Calculations on an isolated Ir adatom on Ta(110) under 1.5% biaxial compressive strain with PBEsol (remark: not checked against measurements) yield a hopping diffusion barrier in the easiest direction of 0.745 eV.
With RPBE, we obtain for a single W adatom on Al(1 ML, pseudomorphic)/Ru(0001) (remark: not checked against measurements; functionals disagree on its spin; the added element's arrangement is assumed) a hopping diffusion barrier in the easiest direction of 0.262 eV.
Calculations on an isolated Al adatom on clean β-Mo2N(001) with rev-vdW-DF2 (remark: the same calculation in r2SCAN+rVV10 missed its lab check on barriers) yield a hopping diffusion barrier in the easiest direction of 0.819 eV.
Calculations on one Mo atom coadsorbed with 0.25 monolayer of N on Cu(100) with r²SCAN+rVV10 (remark: not checked against measurements; the search for paths was incomplete; the adatom is metastable, as it's lower once it enters or rearranges the surface; the added element's arrangement is assumed) yield a hopping diffusion barrier in the easiest direction of 1.252 eV.
Calculations on a single P adatom on uncoated InP(110) with PBEsol (remark: the same calculation in r2SCAN+rVV10 missed its lab check on barriers) yield a hopping diffusion barrier in the easiest direction of 0.544 eV and a hopping diffusion barrier in the second easiest direction of 0.860 eV.
Calculations on a single Ge atom adsorbed on Ir(111) with PBEsol (remark: the same calculation in r2SCAN+rVV10 missed its lab check on barriers) yield a hopping diffusion barrier in the easiest direction of 0.196 eV.
Calculations on a single rhodium adatom on Rh(111) under a 1.5% biaxial tensile strain with RPBE (remark: not checked against measurements; functionals disagree on its spin) yield a hopping diffusion barrier in the easiest direction of 0.159 eV.
With r²SCAN+rVV10, we obtain for a single Cu atom adsorbed on a pseudomorphic Pd bilayer on Mo(110) (remark: not checked against measurements; the adatom is partly embedded, or the surface buckles under it; probably depends on the cell's size; the added element's arrangement is assumed) a hopping diffusion barrier in the easiest direction of 0.488 eV and a barrier for exchange with a surface atom of 0.815 eV.